Simulation summary

Within r²SCAN, CsF5OTiZn in #74 is found to have a Cs 5p orbital occupancy per atom of 6.0, an occupied Cs 5p band center relative to the valence band maximum of -5.86 eV, a Zn 3d orbital occupancy per atom of 10, an occupied Zn 3d band center relative to the valence band maximum of -3.20 eV, a Ti 3d orbital occupancy per atom of 1.8 and an occupied Ti 3d band center relative to the valence band maximum of -3.16 eV.
Within r²SCAN, O2Si in #74 is found to have a hole effective mass along the a axis of 0.97 m_e and a c-axis hole mass m_h,c of 2.0 m_e.